Simulation summary

| Formula | Symmetry | Theory | Remark | Formation energy [eV/atom] |
|---|---|---|---|---|
| In3AlP3As | Cm | GGA-PBEsol | - | -0.3 |
| Sc4Ga5Si3 | Cm | GGA-PBEsol | - | -0.5 |
| cesium magnesium gold selenide (CsMgAuSe2) | Cmme | GGA-PBEsol | - | -1.0 |
| hafnium zirconium oxide (HfZr3O8) | P1 | vdW-DF | doubtful: it includes the strain energy of another functional's geometry | -3.7 |
| Nb-W-Au compound NbWAu8 | Cmmm | PET-MAD-S 1.6 (machine-learned potential) | - | 0.0 |
| Pb2Sn2SeTe3 | R3m | r²SCAN | - | -0.4 |
| TlGaCl2F4 | C2/m | PET-MAD-S 1.6 (machine-learned potential) | - | -2.0 |
| CaInO2Br | C2/m | HSE06 | - | -2.1 |